Computed values

| Crystal | Space group | experiment | Functional | ρ [g/cc] | Decomposition energy (negative if stable) [meV atom⁻¹] | Cohesive energy [eV per atom] |
|---|---|---|---|---|---|---|
| BaGa2Se4 | Cccm | density = 4.78 g/cm³ (SrAl2Se4 type, directly measured density) | r2SCAN+rVV10 | 4.91 | -29 | 4.00 |
| I1 La1 Se1 | Pmmn, No. 59 | - | DFT-r2SCAN | 4.45 | 25 | 4.64 |